Relaxed structures from a DFT study of Al(CH3)2Cl adsorbed on Al-terminated Al3Ta(110) precovered with 8.6 C per nm²

They can include metastable forms and reference structures, such as a clean host or a free molecule. Learned potentials proposed many of the starting structures, and made any amorphous part.

A slab (Al67C14ClH6Ta18), relaxed in rev-vdW-DF2 with the first 48 atoms held:
106
Lattice="10.8783 0 0 -2.7196 12.8247 0 0 0 27.5" pbc="T T F"
Al 1.36 2.138 6
Al 4.079 2.138 6
Al 6.799 2.138 6
Al 9.518 2.138 6
Al -1.36 6.412 6
Al 1.36 6.412 6
Al 4.079 6.412 6
Al 6.799 6.412 6
Al -1.36 10.687 6
Al 1.36 10.687 6
Al 4.079 10.687 6
Al 6.799 10.687 6
Al 0 0 7.36
Ta 2.72 0 7.36
Al 5.439 0 7.36
Ta 8.159 0 7.36
Ta 0 4.275 7.36
Al 2.72 4.275 7.36
Ta 5.439 4.275 7.36
Al 8.159 4.275 7.36
Al 0 8.55 7.36
Ta 2.72 8.55 7.36
Al 5.439 8.55 7.36
Ta 8.159 8.55 7.36
Al 1.36 2.138 8.72
Al 4.079 2.138 8.72
Al 6.799 2.138 8.72
Al 9.518 2.138 8.72
Al -1.36 6.412 8.72
Al 1.36 6.412 8.72
Al 4.079 6.412 8.72
Al 6.799 6.412 8.72
Al -1.36 10.687 8.72
Al 1.36 10.687 8.72
Al 4.079 10.687 8.72
Al 6.799 10.687 8.72
Ta 0 0 10.079
Al 2.72 0 10.079
Ta 5.439 0 10.079
Al 8.159 0 10.079
Al 0 4.275 10.079
Ta 2.72 4.275 10.079
Al 5.439 4.275 10.079
Ta 8.159 4.275 10.079
Ta 0 8.55 10.079
Al 2.72 8.55 10.079
Ta 5.439 8.55 10.079
Al 8.159 8.55 10.079
Al 6.721 2.141 11.249
Al 1.292 2.134 11.288
Al 4.034 2.102 11.267
Al 9.474 2.109 11.253
Al -1.31 10.697 11.34
Al 1.436 6.391 11.37
Al 6.882 6.383 11.371
Al 4.099 10.722 11.419
Al 1.388 10.763 11.533
Al 6.826 10.77 11.544
Al -1.285 6.368 11.627
Al 4.143 6.397 11.628
Ta 2.484 0.164 12.722
Ta 7.96 0.274 12.695
Ta 8.156 8.526 12.781
Ta 2.676 8.567 12.822
Al 5.305 0.327 12.912
Al 10.699 0.374 12.927
Al 8.175 3.645 12.931
Al 2.727 3.772 12.857
Ta 5.547 4.044 12.939
Ta 0.088 4.029 12.978
Al 5.39 8.972 13.092
Al -0.046 9.005 13.156
C 6.735 2.052 13.323
C 1.245 2.039 13.368
C -1.225 7.085 13.709
C 4.225 7.092 13.703
C 7.17 10.136 13.703
Al 0.74 6.72 13.931
Al 6.192 6.73 13.948
C 1.762 10.072 13.938
Al -1.782 10.934 13.926
C 1.569 4.993 14.039
C 7.018 4.997 13.999
Al 3.704 10.894 14.151
C 9.374 0.521 14.52
C 4.017 0.565 14.453
C 4.048 3.569 14.474
C 9.487 3.554 14.564
Al 3.404 5.507 14.602
Al 8.848 5.488 14.597
Al 6.154 11.437 14.816
Al 2.682 2.038 14.878
Al 0.795 11.537 14.859
Al -0.106 2.007 14.983
Al 8.045 2.014 15.044
Al 5.391 2.065 14.993
Cl -0.044 11.59 16.994
Al 1.676 1.04 17.267
H 7.511 12.687 17.516
H 4.101 1.855 17.87
C -0.026 0.532 18.129
C 3.097 1.931 18.316
H 10.242 1.421 18.367
H 2.871 3.003 18.44
H 0.189 0.018 19.081
H 3.15 1.478 19.32

A slab (Al67C14ClH6Ta18), relaxed in rev-vdW-DF2 with the first 48 atoms held:
106
Lattice="10.8783 0 0 -2.7196 12.8247 0 0 0 27.5" pbc="T T F"
Al 1.36 2.138 6
Al 4.079 2.138 6
Al 6.799 2.138 6
Al 9.518 2.138 6
Al -1.36 6.412 6
Al 1.36 6.412 6
Al 4.079 6.412 6
Al 6.799 6.412 6
Al -1.36 10.687 6
Al 1.36 10.687 6
Al 4.079 10.687 6
Al 6.799 10.687 6
Al 0 0 7.36
Ta 2.72 0 7.36
Al 5.439 0 7.36
Ta 8.159 0 7.36
Ta 0 4.275 7.36
Al 2.72 4.275 7.36
Ta 5.439 4.275 7.36
Al 8.159 4.275 7.36
Al 0 8.55 7.36
Ta 2.72 8.55 7.36
Al 5.439 8.55 7.36
Ta 8.159 8.55 7.36
Al 1.36 2.138 8.72
Al 4.079 2.138 8.72
Al 6.799 2.138 8.72
Al 9.518 2.138 8.72
Al -1.36 6.412 8.72
Al 1.36 6.412 8.72
Al 4.079 6.412 8.72
Al 6.799 6.412 8.72
Al -1.36 10.687 8.72
Al 1.36 10.687 8.72
Al 4.079 10.687 8.72
Al 6.799 10.687 8.72
Ta 0 0 10.079
Al 2.72 0 10.079
Ta 5.439 0 10.079
Al 8.159 0 10.079
Al 0 4.275 10.079
Ta 2.72 4.275 10.079
Al 5.439 4.275 10.079
Ta 8.159 4.275 10.079
Ta 0 8.55 10.079
Al 2.72 8.55 10.079
Ta 5.439 8.55 10.079
Al 8.159 8.55 10.079
Al 3.948 2.074 11.306
Al 6.733 2.126 11.26
Al 9.476 2.145 11.309
Al -1.415 10.65 11.332
Al 6.749 10.726 11.411
Al 1.249 2.069 11.489
Al 1.36 6.397 11.525
Al 6.782 6.37 11.463
Al 9.494 6.457 11.451
Al 1.355 10.647 11.501
Al 4.073 6.572 11.591
Al 4.011 10.813 11.605
Al -0.026 8.629 12.729
Ta -0.048 12.678 12.73
Ta 8.125 0.333 12.805
Al 8 3.886 12.764
Ta 5.356 4.109 12.822
Ta 8.073 8.551 12.813
Al 5.204 8.841 12.773
Ta -0.128 4.353 12.881
Al 8.085 12.688 12.886
Al 5.423 0.457 13.072
Al 2.528 3.72 13.141
C 6.549 2.322 13.316
C 6.828 5.451 13.378
C 1.54 5.47 13.465
C -1.147 7.034 13.502
C 1.051 2.445 13.587
C 0.793 10.414 13.553
C 4.141 7.435 13.691
Ta 2.576 9.214 14.026
Al -1.261 10.484 14.015
Al 10.011 2.059 14.088
Al 6.796 10.562 14.118
Al 3.28 5.855 14.349
Al 6.076 7.02 14.33
C 9.166 3.884 14.404
C 4.048 4.006 14.425
C -1.537 12.371 14.427
Al 8.517 5.819 14.464
Al 0.633 6.885 14.498
Al 4.404 11.388 14.534
C 4.031 0.626 14.582
Al 2.124 1.343 14.875
Al 5.046 2.344 15.021
Al 7.649 2.454 15.089
Al 1.461 11.539 15.17
C 3.038 10.408 15.462
Al -1.762 12.395 16.353
H 2.275 2.524 16.756
C 1.636 1.624 16.897
H 0.643 2.034 17.145
Cl 0.07 11.174 17.069
H 6.714 12.651 17.197
H 7.306 11.012 17.537
C 7.594 12.075 17.524
H 2.074 1.171 17.804
H 7.824 12.368 18.561

A slab (Al67C14ClH6Ta18), relaxed in rev-vdW-DF2 with the first 48 atoms held:
106
Lattice="10.8783 0 0 -2.7196 12.8247 0 0 0 27.5" pbc="T T F"
Al 1.36 2.138 6
Al 4.079 2.138 6
Al 6.799 2.138 6
Al 9.518 2.138 6
Al -1.36 6.412 6
Al 1.36 6.412 6
Al 4.079 6.412 6
Al 6.799 6.412 6
Al -1.36 10.687 6
Al 1.36 10.687 6
Al 4.079 10.687 6
Al 6.799 10.687 6
Al 0 0 7.36
Ta 2.72 0 7.36
Al 5.439 0 7.36
Ta 8.159 0 7.36
Ta 0 4.275 7.36
Al 2.72 4.275 7.36
Ta 5.439 4.275 7.36
Al 8.159 4.275 7.36
Al 0 8.55 7.36
Ta 2.72 8.55 7.36
Al 5.439 8.55 7.36
Ta 8.159 8.55 7.36
Al 1.36 2.138 8.72
Al 4.079 2.138 8.72
Al 6.799 2.138 8.72
Al 9.518 2.138 8.72
Al -1.36 6.412 8.72
Al 1.36 6.412 8.72
Al 4.079 6.412 8.72
Al 6.799 6.412 8.72
Al -1.36 10.687 8.72
Al 1.36 10.687 8.72
Al 4.079 10.687 8.72
Al 6.799 10.687 8.72
Ta 0 0 10.079
Al 2.72 0 10.079
Ta 5.439 0 10.079
Al 8.159 0 10.079
Al 0 4.275 10.079
Ta 2.72 4.275 10.079
Al 5.439 4.275 10.079
Ta 8.159 4.275 10.079
Ta 0 8.55 10.079
Al 2.72 8.55 10.079
Ta 5.439 8.55 10.079
Al 8.159 8.55 10.079
Al -1.334 6.413 11.322
Al 4.03 2.145 11.363
Al 9.553 2.139 11.413
Al 6.841 2.153 11.382
Al 1.382 10.711 11.416
Al 6.789 10.727 11.441
Al 1.311 2.124 11.48
Al 1.38 6.454 11.469
Al -1.38 10.68 11.459
Al 4.063 10.753 11.501
Al 6.875 6.329 11.579
Al 4.06 6.386 11.561
Al -0.037 8.621 12.612
Ta 2.838 0.009 12.671
Ta 8.248 0.035 12.815
Ta -0.045 4.417 12.816
Al 5.25 8.648 12.774
Ta 8.037 8.583 12.819
Al 5.516 0.302 12.91
Ta 2.609 8.666 12.871
Ta 5.557 4.123 12.95
Al -2.539 12.572 13.107
Al 8.188 3.666 13.335
C 0.72 10.34 13.383
C 6.769 2.041 13.576
C 4.189 7.06 13.614
C 1.339 1.405 13.766
Al 2.338 3.142 13.8
C 6.996 5.414 13.776
Al 8.904 6.168 13.836
Al 10.227 2.036 14.122
C 1.424 4.995 14.08
C -1.132 7.952 14.214
Al 0.718 6.898 14.267
C 6.599 8.918 14.286
Al 4.233 10.633 14.274
Al 3.325 5.5 14.376
Al -1.001 9.979 14.417
C 4.133 0.266 14.535
C 4.133 3.68 14.452
Al 5.996 6.975 14.51
Al 7.004 10.868 14.713
Al 1.754 11.139 14.824
C 5.442 12.106 14.796
Al 5.135 2.017 14.923
C -1.989 11.533 15.083
Al 2.15 0.362 15.235
Al 7.914 1.238 15.326
Cl 0.594 10.495 16.945
H 2.545 1.734 17.005
Al -1.54 11.558 16.967
C 1.982 0.813 17.261
H 1.011 1.183 17.632
H 2.567 0.404 18.101
H 8.102 10.082 18.632
C 8.426 11.134 18.63
H 7.527 11.758 18.748
H -1.808 11.288 19.509

A slab (Al67C14ClH6Ta18), relaxed in rev-vdW-DF2 with the first 48 atoms held:
106
Lattice="10.8783 0 0 -2.7196 12.8247 0 0 0 27.5" pbc="T T F"
Al 1.36 2.138 6
Al 4.079 2.138 6
Al 6.799 2.138 6
Al 9.518 2.138 6
Al -1.36 6.412 6
Al 1.36 6.412 6
Al 4.079 6.412 6
Al 6.799 6.412 6
Al -1.36 10.687 6
Al 1.36 10.687 6
Al 4.079 10.687 6
Al 6.799 10.687 6
Al 0 0 7.36
Ta 2.72 0 7.36
Al 5.439 0 7.36
Ta 8.159 0 7.36
Ta 0 4.275 7.36
Al 2.72 4.275 7.36
Ta 5.439 4.275 7.36
Al 8.159 4.275 7.36
Al 0 8.55 7.36
Ta 2.72 8.55 7.36
Al 5.439 8.55 7.36
Ta 8.159 8.55 7.36
Al 1.36 2.138 8.72
Al 4.079 2.138 8.72
Al 6.799 2.138 8.72
Al 9.518 2.138 8.72
Al -1.36 6.412 8.72
Al 1.36 6.412 8.72
Al 4.079 6.412 8.72
Al 6.799 6.412 8.72
Al -1.36 10.687 8.72
Al 1.36 10.687 8.72
Al 4.079 10.687 8.72
Al 6.799 10.687 8.72
Ta 0 0 10.079
Al 2.72 0 10.079
Ta 5.439 0 10.079
Al 8.159 0 10.079
Al 0 4.275 10.079
Ta 2.72 4.275 10.079
Al 5.439 4.275 10.079
Ta 8.159 4.275 10.079
Ta 0 8.55 10.079
Al 2.72 8.55 10.079
Ta 5.439 8.55 10.079
Al 8.159 8.55 10.079
Al 9.45 2.125 11.24
Al 1.328 2.104 11.309
Al 4 2.106 11.284
Al 6.75 2.154 11.255
Al -1.441 10.644 11.373
Al -1.331 6.41 11.469
Al 4.09 6.464 11.495
Al 1.376 10.729 11.476
Al 4.053 10.745 11.48
Al 6.844 6.336 11.556
Al 1.439 6.383 11.552
Al 6.789 10.79 11.645
Ta 8.082 0.338 12.799
Al 8.1 3.878 12.829
Ta -0.004 4.114 12.815
Ta 8.194 8.439 12.822
Ta 2.715 8.644 12.831
Al 0.012 8.663 12.753
Ta -0.07 12.789 12.794
Al -0.052 0.51 12.946
Ta 5.449 4.134 12.862
Al 5.434 8.649 12.941
Al 5.382 0.521 12.96
Al 2.642 3.487 13.195
C 6.645 2.275 13.338
C 1.09 2.248 13.412
C 1.576 5.247 13.417
C 4.193 7.152 13.504
C 0.759 10.445 13.506
C 6.971 5.442 13.556
C -1.14 7.123 13.554
Al -1.296 10.444 14.095
Al 4.451 10.875 14.153
Al 0.719 6.796 14.34
C -1.645 12.321 14.298
C 9.396 3.826 14.367
C 4.123 3.933 14.434
Al 3.225 5.717 14.388
C 9.232 0.854 14.534
C 4.001 0.604 14.577
Al 8.738 5.743 14.624
Al 5.806 6.614 14.632
Al 1.839 11.483 14.78
Al -0.275 2.323 14.99
Al 7.868 2.285 15.011
Al 7.334 11.975 15.027
Al 5.126 2.282 15.052
Al 2.053 1.044 15.196
Al 6.993 9.444 15.226
C 5.263 6.333 16.522
H 4.979 5.281 16.683
Cl 8.812 6.149 16.745
H 4.418 6.976 16.822
H 6.096 6.544 17.203
C 6.804 9.109 17.183
H 7.31 8.209 17.548
H 5.746 9.075 17.486
H 7.257 9.985 17.676

A slab (Al67C14ClH6Ta18), relaxed in rev-vdW-DF2 with the first 48 atoms held:
106
Lattice="10.8783 0 0 -2.7196 12.8247 0 0 0 27.5" pbc="T T F"
Al 1.36 2.138 6
Al 4.079 2.138 6
Al 6.799 2.138 6
Al 9.518 2.138 6
Al -1.36 6.412 6
Al 1.36 6.412 6
Al 4.079 6.412 6
Al 6.799 6.412 6
Al -1.36 10.687 6
Al 1.36 10.687 6
Al 4.079 10.687 6
Al 6.799 10.687 6
Al 0 0 7.36
Ta 2.72 0 7.36
Al 5.439 0 7.36
Ta 8.159 0 7.36
Ta 0 4.275 7.36
Al 2.72 4.275 7.36
Ta 5.439 4.275 7.36
Al 8.159 4.275 7.36
Al 0 8.55 7.36
Ta 2.72 8.55 7.36
Al 5.439 8.55 7.36
Ta 8.159 8.55 7.36
Al 1.36 2.138 8.72
Al 4.079 2.138 8.72
Al 6.799 2.138 8.72
Al 9.518 2.138 8.72
Al -1.36 6.412 8.72
Al 1.36 6.412 8.72
Al 4.079 6.412 8.72
Al 6.799 6.412 8.72
Al -1.36 10.687 8.72
Al 1.36 10.687 8.72
Al 4.079 10.687 8.72
Al 6.799 10.687 8.72
Ta 0 0 10.079
Al 2.72 0 10.079
Ta 5.439 0 10.079
Al 8.159 0 10.079
Al 0 4.275 10.079
Ta 2.72 4.275 10.079
Al 5.439 4.275 10.079
Ta 8.159 4.275 10.079
Ta 0 8.55 10.079
Al 2.72 8.55 10.079
Ta 5.439 8.55 10.079
Al 8.159 8.55 10.079
Al 1.274 2.129 11.303
Al 4.053 2.103 11.253
Al 6.764 2.109 11.273
Al 9.499 2.108 11.286
Al 1.394 6.412 11.339
Al 4.085 10.688 11.4
Al 4.071 6.36 11.543
Al -1.365 10.731 11.457
Al 6.8 10.74 11.496
Al 1.361 10.765 11.462
Al 6.879 6.323 11.553
Al -1.283 6.436 11.587
Ta 2.58 0.227 12.772
Ta 8.059 0.168 12.795
Al 8.135 3.797 12.844
Ta 5.461 4.025 12.837
Ta 2.611 8.609 12.815
Al 10.783 0.195 12.936
Al 5.399 0.304 12.921
Al 2.701 3.693 12.901
Ta 0.11 4.158 12.894
Al 5.266 8.612 12.858
Ta 8.223 8.55 12.913
C 6.723 2.174 13.325
Al 0.006 9.129 13.275
C 1.344 2.085 13.388
C 6.988 5.352 13.544
C 4.168 6.953 13.557
C -1.146 7.227 13.696
Al 0.795 6.764 13.891
C 1.55 4.996 14.071
C 1.914 10.059 14.071
Al 3.928 10.825 14.086
C 6.703 8.554 14.243
Al -1.65 11 14.178
C 9.398 0.776 14.262
C 4.055 0.573 14.406
C 4.1 3.59 14.467
C 9.405 3.718 14.462
Al 8.779 5.657 14.471
Al 5.961 6.757 14.469
Al 3.386 5.478 14.619
Al 6.617 10.548 14.591
Al -0.15 2.177 14.814
Al 0.919 11.539 14.943
Al 2.709 2.049 14.976
Al 5.419 2.086 14.979
Al 8.046 2.148 14.956
H 7.763 12.528 17.012
Cl 0.359 11.691 17.139
Al 1.823 1.044 17.336
C 0.036 0.344 17.797
H 10.195 1.159 17.992
H 4.006 2.057 18.345
C 2.955 1.966 18.661
H -2.615 12.569 18.722
H 2.575 2.986 18.839
H 2.94 1.43 19.624

A slab (Al66C12Ta18), relaxed in rev-vdW-DF2 with the first 48 atoms held:
96
Lattice="10.8783 0 0 -2.7196 12.8247 0 0 0 27.5" pbc="T T F"
Al 1.36 2.138 6
Al 4.079 2.138 6
Al 6.799 2.138 6
Al 9.518 2.138 6
Al -1.36 6.412 6
Al 1.36 6.412 6
Al 4.079 6.412 6
Al 6.799 6.412 6
Al -1.36 10.687 6
Al 1.36 10.687 6
Al 4.079 10.687 6
Al 6.799 10.687 6
Al 0 0 7.36
Ta 2.72 0 7.36
Al 5.439 0 7.36
Ta 8.159 0 7.36
Ta 0 4.275 7.36
Al 2.72 4.275 7.36
Ta 5.439 4.275 7.36
Al 8.159 4.275 7.36
Al 0 8.55 7.36
Ta 2.72 8.55 7.36
Al 5.439 8.55 7.36
Ta 8.159 8.55 7.36
Al 1.36 2.138 8.72
Al 4.079 2.138 8.72
Al 6.799 2.138 8.72
Al 9.518 2.138 8.72
Al -1.36 6.412 8.72
Al 1.36 6.412 8.72
Al 4.079 6.412 8.72
Al 6.799 6.412 8.72
Al -1.36 10.687 8.72
Al 1.36 10.687 8.72
Al 4.079 10.687 8.72
Al 6.799 10.687 8.72
Ta 0 0 10.079
Al 2.72 0 10.079
Ta 5.439 0 10.079
Al 8.159 0 10.079
Al 0 4.275 10.079
Ta 2.72 4.275 10.079
Al 5.439 4.275 10.079
Ta 8.159 4.275 10.079
Ta 0 8.55 10.079
Al 2.72 8.55 10.079
Ta 5.439 8.55 10.079
Al 8.159 8.55 10.079
Al 3.941 2.083 11.313
Al 6.736 2.125 11.258
Al 9.48 2.134 11.321
Al -1.416 10.644 11.35
Al 6.759 10.734 11.419
Al 1.258 2.082 11.475
Al 1.364 6.381 11.533
Al 6.783 6.376 11.464
Al 9.492 6.456 11.465
Al 1.351 10.646 11.471
Al 4.075 6.592 11.593
Al 4.021 10.818 11.58
Al -0.024 8.639 12.723
Ta -0.029 12.689 12.718
Ta 8.114 0.33 12.815
Al 7.997 3.877 12.764
Ta 5.349 4.105 12.827
Ta 8.072 8.566 12.824
Al 5.214 8.879 12.803
Ta -0.119 4.297 12.891
Al 8.102 12.743 12.856
Al 5.408 0.513 13.066
Al 2.52 3.662 13.229
C 6.537 2.325 13.321
C 6.826 5.448 13.371
C 1.524 5.441 13.467
C -1.167 7.074 13.516
C 0.817 10.408 13.525
C 1.015 2.421 13.638
C 4.134 7.45 13.686
Ta 2.562 9.161 14.075
Al -1.234 10.464 14.108
Al 6.871 10.666 14.128
Al 9.983 2.032 14.178
Al 3.263 5.868 14.335
Al 6.073 7.019 14.319
C 9.155 3.882 14.406
C 4.058 4.045 14.435
C -1.546 12.323 14.354
Al 8.516 5.818 14.451
Al 0.614 6.868 14.488
Al 4.405 11.338 14.517
C 3.959 0.655 14.611
Al 1.98 1.166 14.943
Al 1.538 11.57 15.039
Al 4.976 2.372 15.08
Al 7.597 2.48 15.1
C 3.023 10.394 15.493
